Calculated properties

Within r2SCAN+rVV10, monoclinic LaPuSe₄Tl₂ (P2/m, #10) is found to have a number of 6d electrons per plutonium atom in filled states of 2.0, a number of 5f electrons per plutonium atom in filled states of 5.3, a centre of gravity of the occupied Pu 5f states with respect to the top of the valence band of -0.60 eV, a number of 4p electrons per selenium atom in filled states of 4.5 and a centre of gravity of the occupied Se 4p states with respect to the top of the valence band of -2.31 eV.
Within r2SCAN+rVV10, C30H2F20O4Pt (P-1) is found to have a number of 2p electrons per oxygen atom in filled states of 4.6, a centre of gravity of the occupied O 2p states with respect to the top of the valence band of -5.40 eV, a number of 2p electrons per fluorine atom in filled states of 5.0 and a centre of gravity of the occupied F 2p states with respect to the top of the valence band of -7.12 eV.
Within DFT-r2SCAN, orthorhombic Ga₃La₂Zn₅ (Ibam, #72) is found to have a number of 5d electrons per lanthanum atom in filled states of 2.5, a barycentre of the filled part of the La 5d band referenced to the Fermi energy of -2.12 eV, a number of 4f electrons per lanthanum atom in filled states of 0.2, a barycentre of the filled part of the La 4f band referenced to the Fermi energy of -1.54 eV, a number of 3d electrons per zinc atom in filled states of 9.9 and a barycentre of the filled part of the Zn 3d band referenced to the Fermi energy of -7.41 eV.
Within DFT-r2SCAN, tetragonal Fe₂Hf₃Nb (P4/mmm, #123) is found to have a number of 5d electrons per hafnium atom in filled states of 3.1, a barycentre of the filled part of the Hf 5d band referenced to the Fermi energy of -2.10 eV, a number of 4d electrons per niobium atom in filled states of 4.4, a barycentre of the filled part of the Nb 4d band referenced to the Fermi energy of -1.61 eV, a number of 3d electrons per iron atom in filled states of 6.9 and a barycentre of the filled part of the Fe 3d band referenced to the Fermi energy of -1.58 eV.
Within DFT-r2SCAN, tetragonal NiP₂Y (P4/nmm, #129) is found to have a number of 4d electrons per yttrium atom in filled states of 2.2, a number of 3d electrons per nickel atom in filled states of 8.9, a barycentre of the filled part of the Ni 3d band referenced to the Fermi energy of -2.48 eV, a number of 3p electrons per phosphorus atom in filled states of 3.7 and a barycentre of the filled part of the P 3p band referenced to the Fermi energy of -3.96 eV.
Within r2SCAN+rVV10, monoclinic I₅Na₃Rb₂ (C2/m, #12) is found to have a number of 4p electrons per rubidium atom in filled states of 6.0, a centre of gravity of the occupied Rb 4p states with respect to the top of the valence band of -9.71 eV, a number of 5p electrons per iodine atom in filled states of 5.7 and a centre of gravity of the occupied I 5p states with respect to the top of the valence band of -0.89 eV.
monoclinic C₆H₁₉N₄O₇P (P2₁, #4) was studied in r2SCAN+rVV10, where its number of 2p electrons per carbon atom in filled states equals 2.6, its centre of gravity of the occupied C 2p states with respect to the top of the valence band equals -4.69 eV, its number of 1s electrons per hydrogen atom in filled states equals 0.5, its centre of gravity of the occupied H 1s states with respect to the top of the valence band equals -5.88 eV, its number of 3p electrons per phosphorus atom in filled states equals 1.1 and its centre of gravity of the occupied P 3p states with respect to the top of the valence band equals -5.25 eV.
CH2ClHgN5 (P21/c) was studied in r2SCAN+rVV10, where its number of 5d electrons per mercury atom in filled states equals 9.8, its centre of gravity of the occupied Hg 5d states with respect to the top of the valence band equals -5.63 eV, its number of 2p electrons per carbon atom in filled states equals 2.0, its centre of gravity of the occupied C 2p states with respect to the top of the valence band equals -6.88 eV, its number of 2p electrons per nitrogen atom in filled states equals 3.6 and its centre of gravity of the occupied N 2p states with respect to the top of the valence band equals -5.11 eV.
tetragonal GeTaV (P4/nmm, #129) was studied in DFT-r2SCAN, where its number of 5d electrons per tantalum atom in filled states equals 4.1, its barycentre of the filled part of the Ta 5d band referenced to the Fermi energy equals -2.87 eV, its number of 3d electrons per vanadium atom in filled states equals 4.0, its barycentre of the filled part of the V 3d band referenced to the Fermi energy equals -2.08 eV, its number of 4s electrons per germanium atom in filled states equals 1.3 and its barycentre of the filled part of the Ge 4s band referenced to the Fermi energy equals -10.28 eV.
Within DFT-r2SCAN, tetragonal O₆RuSbSn (P4₂nm, #102) is found to have a number of 5s electrons per antimony atom in filled states of 0.8, a centre of gravity of the occupied Sb 5s states with respect to the top of the valence band of -10.26 eV, a number of 5p electrons per antimony atom in filled states of 1.1, a centre of gravity of the occupied Sb 5p states with respect to the top of the valence band of -7.07 eV, a number of 2p electrons per oxygen atom in filled states of 5.0 and a centre of gravity of the occupied O 2p states with respect to the top of the valence band of -5.08 eV.
Within r2SCAN+rVV10, monoclinic Br₆Cs₂PbTl (P2₁/c, #14) is found to have a number of 5p electrons per cesium atom in filled states of 6.0, a barycentre of the filled part of the Cs 5p band referenced to the Fermi energy of -7.72 eV, a number of 6s electrons per thallium atom in filled states of 1.6, a barycentre of the filled part of the Tl 6s band referenced to the Fermi energy of -4.63 eV, a number of 6p electrons per thallium atom in filled states of 1.2 and a number of 6s electrons per lead atom in filled states of 1.9.
Within DFT-r2SCAN, tetragonal Al₁₆Ir₃Sc₄ (P4/mmm, #123) is found to have a number of 3d electrons per scandium atom in filled states of 2.0, a barycentre of the filled part of the Sc 3d band referenced to the Fermi energy of -2.05 eV, a number of 5d electrons per iridium atom in filled states of 8.3, a barycentre of the filled part of the Ir 5d band referenced to the Fermi energy of -3.66 eV, a number of 3p electrons per aluminum atom in filled states of 2.2 and a barycentre of the filled part of the Al 3p band referenced to the Fermi energy of -3.63 eV.